Within LAK on r2SCAN geometries, an O atom (bonded to 4 In; 3.93 Å from the defect) at interstitial H (charge -1; as a hydroxyl; nearest metals Zn at 2.3 Å, In at 2.5 Å, Zn at 2.6 Å, In at 2.8 Å and In at 2.8 Å) in amorphous multicomponent oxide with In, Ga and Zn cations in a mole ratio of 2:1:3 (remark: such values missed their lab check; a learned potential made the glass; it may ionize in a larger cell; metals trap two of the electrons, and in HSE06 such forms are almost never as stable as charge +1; the sign means little, as η is near 1) is found to have a ¹⁷O quadrupole coupling C_Q (eQV_zz/h) of -1.75 MHz. Within harmonic transition-state theory on rev-vdW-DF2, RhCl(CO)2* → RhCl(CO)* + CO* on Rh(111) precovered with 11.9 Al atoms/nm² (surface cell area 1.01 nm²) (remark: this method missed its lab check on clean surfaces' barriers; a bond is so stretched that an adsorbate may be little more than its pieces; an adsorbed state may be short-lived; it may split as it lands; the search may have missed a lower arrangement of the layer; may be too fast, as any rise to the separated fragments isn't counted) is found to have a log10 kf(200 °C) in s⁻¹ of 5.5, a log10 kf(300 °C) in s⁻¹ of 6.8 and a log10 kf(400 °C) in s⁻¹ of 7.7. O_i near the interfaces of Hf0.5Zr0.5O2 with a SiO2 interlayer on Si(001) (0.7 Å into the amorphous SiO2 from interface 2, the first interface of SiO2 with Hf0.5Zr0.5O2, bonded to 1 Hf + 2 Zr at charge 0, bonded to 1 Hf + 2 Si at charge -2) was studied in HSE06 (remark: one site in one model; one charge is only metastable; the defect moves or rebonds away from this site; its depth differs with its charge; this method missed its lab check), where its Et − Ev (0/-2), Si equals -1.29 eV, its thermodynamic transition level (0/-2), energy below the conduction band minimum of Si equals 2.41 eV, its thermodynamic transition level ε(0/-2) relative to the valence band maximum of amorphous SiO2 equals 2.19 eV, its EC − Et (0/-2, a-SiO2) equals 5.29 eV, its thermodynamic transition level ε(0/-2) relative to the valence band maximum of amorphous Hf0.5Zr0.5O2 equals 1.83 eV and its EC − Et (0/-2, a-Hf0.5Zr0.5O2) equals 3.47 eV. Within HSE06 on r2SCAN+rVV10 geometries, Ti-doped antipolar orthorhombic Pbca ZrO2 with 12.5% of the cation sites occupied by Ti (εxx = εyy = -2% referred to the polar phase's (111) plane, this phase's own lowest-energy orientation, one SQS realization, Zr28Ti4O64) (remark: not checked against measurements) is found to have an energy relative to the polar orthorhombic Pca2_1 film of -9.5 meV per formula unit. A Ga atom (bonded to 4 O; 3.14 Å from the defect) at an O vacancy holding two H (charge 0; as two H on metals; the missing O was bonded to 2 Ga and 1 Zn; nearest metals Ga at 1.8 Å, Zn at 2.0 Å, Zn at 3.0 Å, Zn at 3.1 Å and Ga at 3.2 Å) in amorphous Ga-Zn oxide (Ga:Zn = 1:1) was studied in r2SCAN (remark: such values missed their lab check; a learned potential made the glass; includes a lasting rearrangement of the glass), where its nuclear quadrupole coupling constant C_Q of ⁷¹Ga equals 18.2 MHz and its quadrupole asymmetry parameter η equals 0.20. The Au_Si-Cr_i associate in diamond cubic Si (charge +1, spin 1, about C3v symmetry, nucleus: Au with 4 Si at 2.36 to 2.49 Å and 1 Cr at 2.59 Å, part of the defect, 2.59 Å from the atom with the most spin) was studied in HSE06 (remark: may be spin-contaminated), where its atomic spin population (Voronoi partitioning) equals -0.333 electrons, its Ns↑ − Ns↓ in the atom's PAW sphere equals -0.007 electrons, its p-orbital spin population in the atom's PAW sphere equals -0.172 electrons and its integrated d spin density inside the atomic PAW sphere equals -0.046 electrons. Within rev-vdW-DF2, an ordered monolayer of the phosphonic acid C6H7O3P (R-PO(OH)2 → RPO3H* + H*, R = phenyl, H* on a surface anion) on bare tetragonal SrTiO3(001), SrO-ended (remark: this kind of calculation missed its lab check; at one density or more, protons moved, so the layer isn't quite the equation's product; at one density or more, includes a rearrangement of the surface) is found to have a most stable coverage by energy per molecule (among 2.2, 3.3 and 4.95) of 2.20 molecules/nm². a single Y adatom on bare GaN(10-10) was studied in r2SCAN+rVV10 (remark: the adatom is metastable, as it's lower once it enters or rearranges the surface), where its d(ad–N), shortest, most stable site equals 2.18 angstrom, its adatom z coordinate at its ground-state site, with the clean surface's topmost atom at z = 0 equals 1.67 angstrom, its Bader charge in the most favourable adsorption site equals 1.54 e and its unsigned Hirshfeld spin moment of the adatom in its ground-state adsorption site equals 0.01 Bohr magnetons. gaseous Re(C2H5)F5 was studied in ωB97X-D3(BJ), where its permanent dipole moment equals 3.34 D. Within HSE06 on r2SCAN geometries, an O atom (bonded to 3 Ga; 2.56 Å from the defect) at an O vacancy holding one H (charge -1; as H on metal; the missing O was bonded to 1 In and 2 Ga; nearest metals Ga at 1.7 Å, In at 1.8 Å, Ga at 2.1 Å, Ga at 3.0 Å and Ga at 3.5 Å) in amorphous multicomponent oxide with In, Ga and Zn cations in a mole ratio of 2:3:1 (remark: such values missed their lab check; a learned potential made the glass; the structure isn't a minimum in HSE06; metals trap two of the electrons, and in HSE06 such forms are almost never as stable as charge +1; includes a lasting rearrangement of the glass) is found to have a ¹⁷O quadrupole coupling C_Q (eQV_zz/h) of 5.03 MHz. Within HSE06 at r2SCAN's lattice, the Al_Y-Al_Y associate in cubic Y2O3 (Ia-3, #206) (charge 0, C1 symmetry, local vibrational mode: the 2nd highest of 3, mainly a stretch of O-Al) (remark: its lab check passed, but had no case like this; the structure may be metastable in r2SCAN; may lie within the host's longitudinal optical band) is found to have a mode frequency (harmonic) of 644 1/cm. Within r2SCAN, a vanadium interstitial defect in zinc-blende GaP (F-43m, #216) (most stable configuration on the diffusion path) (remark: not checked against measurements) is found to have a V_rel (q = 0) of 8.5 Å3. Within r2SCAN, an O atom (bonded to 1 In, 1 Ga and 2 Zn; 3.75 Å from the defect) at an O vacancy with one H 2.6 Å away (charge -1; as H on metal; the missing O was bonded to 1 Ga and 3 Zn; the metals nearest to the vacant site are Ga at 1.5 Å, Zn at 1.7 Å, Zn at 1.8 Å, Zn at 3.0 Å and Ga at 3.3 Å) in amorphous multicomponent oxide with In, Ga and Zn cations in a mole ratio of 1:3:2 (remark: not checked against measurements; a learned potential made the glass; metals trap two of the electrons, and in HSE06 such forms are almost never as stable as charge +1; without the cell's charged background, about 0.2 eV higher per unit of positive charge; with the core hole its sign may differ) is found to have an initial-state O 1s core-level shift (CLS) from the mean O binding energy in the defect-free film of 0.14 eV and an initial-state O 1s core-level shift (CLS) from the same atom's binding energy in the pristine structure of 0.09 eV. a T-phase (P42/nmc) ZrO2 (001) film with 6 layers of metal ions and vacuum on both sides (indices referred to a 3.6 × 3.6 × 5.2 Å cell, 2 O adsorbed as peroxide per 26 Å² surface cell on each side) was studied in r2SCAN+rVV10 (remark: not checked against measurements; the bare film is only metastable), where its surface peroxide formation energy E_f per extra O atom (bare slab reference, O2 reservoir, negative if favorable) equals 0.295 eV and its ionization energy shift with respect to the bare film (referenced to the bulk band edge, average of both faces) equals 0.22 eV. Within r2SCAN, wurtzite Al0.75Sc0.25N with zirconium substituted on 6.25% of cation sites and a compensating cation-vacancy concentration of 2.08% of cation sites ((0001)-oriented film at 0% biaxial strain, single Al32Sc12Zr3N48 special quasirandom structure, lowest unconstrained polarization-switching path found for 48 formula units) (remark: not checked against measurements) is found to have a transition-state energy for polarization switching, relative to the initial polar state of 56.1 meV per formula unit. B on C's site next to Mg on C's site in C (Fd-3m) (charge 0, spin 1/2, about Cs symmetry, nucleus: C with 3 C at 1.48 to 1.50 Å and 1 Mg at 1.92 Å, with the most spin) was studied in DD-PBE0 on HSE06 geometries, where its isotropic ¹³C hyperfine coupling constant equals 74.8 MHz, its dipolar ¹³C hyperfine coupling constant T (A∥ = a_iso + 2T) equals 54.3 MHz and its atomic spin population (Voronoi partitioning) equals 0.446 electrons.